formula  symmetry  functional  remark  result
Li4Sr3Ge2N6  C2/m  r²SCANh  -  calculated direct band gap 3.61 eV; calculated band-gap energy (incl. SOC) 3.42 eV; mass density 4.49 g/cm3; energy above the convex hull of competing phases -10 meV/atom
chalcopyrite LiAlTe2  -  r²SCAN+rVV10  -  maximum thickness-extensional electromechanical coupling k_t² 0.1 %; maximum longitudinal piezoelectric coefficient d_33 2.0 pC/N; maximum longitudinal piezoelectric constant e_33 0.07 C/m²; maximum effective transverse piezoelectric coefficient e31,f 0.09 C/m²; maximum piezoelectric voltage constant g_33 30.1 mV m/N; maximum piezoelectric energy-harvesting FOM (e31,f)²/(ε_0ε_r) 0.1 GPa
hexagonal InGaO3  P63/mmc  DFT-r2SCAN  -  shear modulus 83 GPa; Young's modulus 219 GPa
K2Hg3F8  No. 12  DFT-r2SCAN  -  mass density 5.51 g/cm3; energy above the convex hull of competing phases 33 meV/atom; cohesion energy 2.79 eV atom⁻¹
La3YO(100) surface  No. 221  r²SCAN+rVV10  -  surface energy 1.01 J/m^2
Mg3Hg2Se5(001) surface  No. 119  r²SCAN+rVV10  -  surface energy 0.27 J/m^2
Sr3Ni7N4  No. 71  DFT-r2SCAN  -  formation energy from the elements -0.38 eV atom⁻¹
YPd4  No. 74  DFT-r2SCAN  -  ρ_ph(300 K) along the best-conducting direction (r2SCAN) 10.54 micro-ohm cm
Cr2Se3(0001) surface  No. 163  DFT-r2SCAN  -  E_vac − E_F 4.79 eV
Hg2ZnTe3  Cc  r²SCAN+rVV10  -  mass density 7.28 g/cm3; energy above the convex hull of competing phases 5 meV/atom; cohesion energy 2.06 eV atom⁻¹
SbAs3Te6  R3m  r²SCAN+rVV10  -  compression modulus 33 GPa
K2MnCr2Se6  C2/m  DFT-r2SCAN  the magnetic order is undecided  net spin moment 0.82 μB per atom